| crystal | space group | system | theory | remark | result |
|---|---|---|---|---|---|
| monoclinic NbSSe | #6 | - | optB88-vdW | doubtful | DOS within ~0.4 eV of E_F 0.649 states/eV per atom |
| hexagonal KAu5 | #191 | Rb substitutional on K, 1 in 6 | DFT (PBE) | - | DOS within ~0.4 eV of E_F 0.228 states/eV per atom |
| monoclinic CuAl7 | #12 | Cd substitutional on Al (site 1 of 4), 1 in 21 | PBE+D3 | - | DOS within ~0.4 eV of E_F 0.381 states/eV per atom |
| marcasite FeTe2 | Pnnm | - | rev-vdW-DF2 | - | DOS within ~0.4 eV of E_F 0.306 states/eV per atom |
| trigonal Ta3MoW2N6 | #143 | - | DFT (PBEsol) | doubtful: the average over energy may be far from the value at the Fermi level itself, and can even change the other way | DOS within ~0.4 eV of E_F 0.441 states/eV per atom |
| rhombohedral RuPtPd4Bi6 | #148 | - | DFT (PBE) | - | DOS within ~0.4 eV of E_F 0.546 states/eV per atom |
| trigonal HfZrS3Te | #156 | Ta substitutional on Hf, 1 in 4 | vdW-DF | doubtful | DOS within ~0.4 eV of E_F 0.296 states/eV per atom |
| hexagonal ZrFe6Si5Ge | #187 | - | TPSS | not the ground state | DOS within ~0.4 eV of E_F 0.823 states/eV per atom; spin polarization near the Fermi level -41.93 %; maximum local spin moment 1.336 Bohr magnetons |
| Ru2CoCuAl8 | P4/mmm | neutral N interstitial, 24-atom cell | DFT-LDA | - | DOS within ~0.4 eV of E_F 0.343 states/eV per atom |
| InGaAsSb | P3m1 | - | DFT (r2SCAN) | - | DOS within ~0.4 eV of E_F 0.089 states/eV per atom |
| tetragonal FeCo2PtNi4 | #115 | neutral Co antisite on the Fe site, 32-atom cell | DFT (PBEsol) | - | DOS within ~0.4 eV of E_F 1.153 states/eV per atom; spin polarization near the Fermi level -54.59 %; total magnetic moment per cell 34.78 Bohr magnetons; maximum local spin moment 2.691 Bohr magnetons |
| rhombohedral Hf4CN3 | #166 | neutral vacant N site (site 1 of 2), 32-atom cell | DFT (PBEsol) | - | DOS within ~0.4 eV of E_F 0.250 states/eV per atom |
| TiMo2SiC4 | P3m1 | - | DFT-LDA | - | DOS within ~0.4 eV of E_F 0.505 states/eV per atom |
| cubic Bi5Si3 | #221 | - | RPBE | doubtful | DOS within ~0.4 eV of E_F 0.506 states/eV per atom |
| TiMoTe4 | P-6m2 | Sb substituting for Te (next to 3 Mo), under +1.5% of biaxial strain in the (0001) plane, 25% Sb | LDA (VWN) | - | DOS within ~0.4 eV of E_F 0.842 states/eV per atom |
| monoclinic Si6C5Ge | #8 | As substitutional on C (site 3 of 5), 1 in 15 | PBE+D3 | - | DOS within ~0.4 eV of E_F 0.161 states/eV per atom |
| hexagonal YNi4B | #191 | Sc substitutional on Y (18-fold site), 25% Sc | PW91 | - | DOS within ~0.4 eV of E_F 0.545 states/eV per atom |
| trigonal Ge5Sn | #156 | neutral vacant Ge site (site 4 of 5), 24-atom cell | PW91 | - | DOS within ~0.4 eV of E_F 0.243 states/eV per atom |
| CuCrBr4 | P2/m | S substituting for Br (next to 1 Cr and 2 Cu), 1 in 16 | vdW-DF-cx | - | DOS within ~0.4 eV of E_F 0.518 states/eV per atom; spin polarization near the Fermi level 65.75 %; total magnetic moment per cell 11 Bohr magnetons; maximum local spin moment 3.067 Bohr magnetons |
| rhombohedral Al4Zr2C5 | #166 | neutral vacant Al site (site 1 of 2), 44-atom cell | DFT (PBEsol) | - | DOS within ~0.4 eV of E_F 0.122 states/eV per atom |
| ZrTi3N4 | Cmmm | - | DFT (r2SCAN) | - | DOS within ~0.4 eV of E_F 0.411 states/eV per atom |
| monoclinic Hf2Ti3N5 | #12 | - | LAK | - | DOS within ~0.4 eV of E_F 0.379 states/eV per atom |
| monoclinic NbWTi2O8 | #6 | F substitutional on O (site 7 of 8), 12.5% F | DFT (PBEsol) | - | DOS within ~0.4 eV of E_F 0.499 states/eV per atom |
| Li2Fe2PAs | P4mm | - | DFT (PBE) | - | DOS within ~0.4 eV of E_F 0.532 states/eV per atom |